Computed values

- cubic BaSnO₃ (110) on perovskite SrBiO₃ (010): r2SCAN+rVV10 with HSE06 band edges valence offset (film less substrate) -1.76 eV, conduction offset (film less substrate) -0.262 eV
- film of antiperovskite Ti₃InN (100) on cubic SrS (100): r2SCAN+rVV10 shortest distance across 2.70 Å, interface dipole 2.08 eV
- In₀.₈₁₂₅Ga₀.₁₈₇₅As/In₀.₀₆₂₅Al₀.₉₃₇₅As₀.₆₂₅Sb₀.₃₇₅ heterostructure grown on InP(001): HSE06 with spin–orbit coupling electron barrier from the first layer into the second 0.975 eV, hole barrier from the first layer into the second 0.157 eV, theoretical first layer's gap 0.421 eV, theoretical second layer's gap 1.55 eV
- D019 ZrNi₃: r2SCAN formation energy -0.44 eV/atom
- ZrNb₄Al₂C₃ in R-3m, no. 166: r2SCAN shear modulus 130 GPa, Young's modulus 317 GPa
- film of cubic Fe (100) on tetragonal MnAl (001): r2SCAN+rVV10 shortest distance across 2.57 Å
- film of rhombohedral Sb (0001) on hexagonal Si₃N₄ (10-10): r2SCAN+rVV10 shortest distance across 2.11 Å, interface dipole -0.882 eV
- film of cubic LaZn (111) on hexagonal AlN (0001)B, lattice match 3: r2SCAN+rVV10 shortest distance across 2.13 Å
- InAs₀.₉₃₇₅Sb₀.₀₆₂₅/In₀.₂₅Al₀.₇₅As₀.₅₆₂₅Sb₀.₄₃₇₅ heterostructure grown on InAs(001): HSE06 with spin–orbit coupling electron barrier from the first layer into the second 1.13 eV, hole barrier from the first layer into the second 0.0259 eV, theoretical first layer's gap 0.212 eV, theoretical second layer's gap 1.36 eV
- Im-3m W(100) on Pm-3m ScPd3(100), fit 3: r2SCAN+rVV10 work of separation 4.28 J/m², shortest distance across 2.49 Å, contact potential -0.239 eV
- film of hexagonal Tm (0001) on hexagonal GaN (0001)A, lattice match 3: r2SCAN+rVV10 (remark: this method failed a lab check: work of separation) work of separation 4.03 J/m²
- Fm-3m LiBr(110) on R-3m KPrO2(10-14): r2SCAN+rVV10 with HSE06 band edges (remark: 4f levels left out) valence offset (film less substrate) -1.04 eV, conduction offset (film less substrate) 0.0722 eV
- cubic GeTe (110) on ferroelectric orthorhombic HfO₂ (110): r2SCAN+rVV10 with HSE06 band edges valence offset (film less substrate) 3.65 eV, conduction offset (film less substrate) -2.10 eV
- film of cubic CdTe (110) on orthorhombic Ba₂ZnAs₂ (010): r2SCAN+rVV10 work of separation 0.466 J/m², shortest distance across 2.78 Å, interface dipole 1.74 eV
- film of zinc-blende ZnTe (110) on chalcopyrite AgAlTe₂ (110): r2SCAN+rVV10 work of separation 0.835 J/m², shortest distance across 2.60 Å, interface dipole -0.106 eV
- ZnMnO2 in P3m1: r2SCAN volume 12.4 Å³/atom
- Fm-3m MgS(100) on I-42d CuBS2(101): r2SCAN+rVV10 with HSE06 band edges valence offset (film less substrate) -1.47 eV, conduction offset (film less substrate) -0.371 eV
- cubic NaBr (110) on orthorhombic Ca₂SnO₄ (010), lattice match 2: r2SCAN+rVV10 with HSE06 band edges valence offset (film less substrate) -0.254 eV, conduction offset (film less substrate) 0.608 eV
- P63mc GaN(10-10) on Immm Na2PtO2(011): r2SCAN+rVV10 with HSE06 band edges valence offset (film less substrate) 0.338 eV, conduction offset (film less substrate) 0.349 eV
- cubic SrF₂ (110) on chalcopyrite MgGeP₂ (100): r2SCAN+rVV10 with HSE06 band edges valence offset (film less substrate) -3.97 eV, conduction offset (film less substrate) 3.02 eV
- film of orthorhombic ScSi (001) on B20 PdGa (100): r2SCAN+rVV10 work of separation 2.22 J/m², shortest distance across 2.29 Å, contact potential -0.883 eV
- P63/mmc Ru(10-10) on R-3m CdCl2(0001): r2SCAN+rVV10 (remark: this method failed a lab check: work of separation) work of separation 0.681 J/m²
- F-43m CdSe(110) on Imma SiB3(100), fit 2: r2SCAN+rVV10 work of separation 1.91 J/m², shortest distance across 2.10 Å, interface dipole -0.160 eV
- P42/mnm GeO2(110) on F-43m GaN(110), fit 2: r2SCAN+rVV10 work of separation 0.608 J/m², shortest distance across 2.04 Å, interface dipole 0.219 eV
- Fm-3m NaCl(100) on F-43m GaAs(100): r2SCAN+rVV10 work of separation 0.407 J/m², shortest distance across 2.99 Å, interface dipole -0.837 eV
- PdSe₂/HfSe₂ vdW heterojunction: r2SCAN+rVV10 with HSE06 band edges electron barrier from the lower sheet into the upper 1.01 eV
- InAl3N4 in I-42m: r2SCAN+rVV10 formation energy -1.25 eV/atom
- Hf(CN₂)₂ in Pbcn, no. 60: r2SCAN formation energy -0.63 eV/atom
- Hf7Ti2CdSn2 in P4/mmm: r2SCAN volume 20.6 Å³/atom
- Bi₂In₂O₇ in Fd-3m, no. 227: r2SCAN formation energy -1.16 eV/atom
- Tl₂Ga₄O₉ in P6₃/mcm, no. 193: r2SCAN+rVV10 density 8.08 g/cm³, energy above competing phases 33 meV/atom, cohesive energy 4.51 eV/atom
- SiO2 in Pn-3m: DD-r2SCANH theoretical band gap 8.88 eV [lab value: SiO2 (phase not stated): band gap = 8.8 eV (approximate value)]